DFT results

| Crystal | System | Functional | Kinetic energy of the Cl along the normal (at 10.26 fs) [eV] | Kinetic energy of the Cl along the normal (at 22.49 fs) [eV] | Kinetic energy of the Cl along the normal (at 37.43 fs) [eV] | Kinetic energy of the Cl along the normal (at 55.65 fs) [eV] | Kinetic energy of the Cl along the normal (at 76.33 fs) [eV] | Kinetic energy of the Cl along the normal (at 99.82 fs) [eV] |
|---|---|---|---|---|---|---|---|---|
| 1L MoS₂ + 2.9 Cl nm⁻² | recoil ejection of Cl from the surface, T = 0 K, cell area A = 1.40 nm², E_recoil = 4.789 eV, outward and ⊥ surface, Cl bound to 2 substrate Mo atoms, height −4.29 Å relative to the topmost atom, single trajectory | r²SCAN molecular dynamics | 4.10 | 2.87 | 1.76 | 1.18 | 0.91 | 0.69 |